Calculated properties

ZrCl4 at bare θ-TaN(0001) with Ta termination, molecular adsorbate, areal density 1.12 nm⁻² | r2SCAN+rVV10 (remark: partly dissociated, with a bond stretched by over 18%; the surface is metastable, as it has a lower form; at best metastable, as a reacted form is lower in r2SCAN+rVV10) | surface preparation energy (distortion to the adsorption geometry): 0.22 eV | adsorbate deformation energy: 2.98 eV | adsorbate-surface interaction energy E_int at the adsorbed geometry: -7.33 eV | adsorption energy contribution from nonlocal vdW correlation: -0.83 eV | zero-point energy change upon adsorption (ΔZPE): 0.03 eV | highest normal-mode wavenumber of the adsorbate in the harmonic approximation: 363 cm^-1
SiMe3(OEt) adsorbed on diamond(100)-(2×1), with one H on each dimer atom, molecular adsorbate, areal density 0.99 nm⁻² | r2SCAN+rVV10 | surface preparation energy (distortion to the adsorption geometry): 0.00 eV | adsorbate deformation energy: 0.02 eV | adsorbate-surface interaction energy E_int at the adsorbed geometry: -0.52 eV | adsorption energy contribution from nonlocal vdW correlation: -0.41 eV
atomic Cl adsorbed on α-quartz SiO2(0001) with 9.7 F per nm², areal density of adsorbates: 0.70 nm⁻² | r2SCAN+rVV10 | surface preparation energy (distortion to the adsorption geometry): 0.01 eV | adsorbate-surface interaction energy E_int at the adsorbed geometry: -0.20 eV | adsorption energy contribution from nonlocal vdW correlation: -0.09 eV | zero-point energy change upon adsorption (ΔZPE): 0.01 eV
benzaldehyde adsorbed on TiN(111), with a full layer of O in the places of the next N, and H on one O in three, molecular adsorbate, areal density 1.08 nm⁻² | r2SCAN+rVV10 (remark: an idealized termination; a bond of the surface opens) | surface preparation energy (distortion to the adsorption geometry): 3.02 eV | adsorbate deformation energy: 1.15 eV | adsorbate-surface interaction energy E_int at the adsorbed geometry: -5.21 eV | adsorption energy contribution from nonlocal vdW correlation: -0.36 eV